Compound	Case	Theory	Remark	Result
the reaction RhCl(CO)2* + Al* → Rh(CO)2* + AlCl* on Al/Rh-terminated RhAl(110)	-	optB88-vdW//rev-vdW-DF2	this method puts whole depositions too far uphill	reaction energy for separately adsorbed reactants and products -1.55 eV
isolated neutral Na–Sr atom pair	lowest-energy state found, with respect to the isolated atoms	scalar-relativistic LDA	not checked against measurements	interaction energy at a separation of 1.1 Å 57.24 eV; interaction energy at a separation of 1.2 Å 40.52 eV; interaction energy at a separation of 1.3 Å 28.75 eV; interaction energy at a separation of 1.4 Å 20.43 eV; interaction energy at a separation of 1.5 Å 14.54 eV; interaction energy at a separation of 1.6 Å 10.48 eV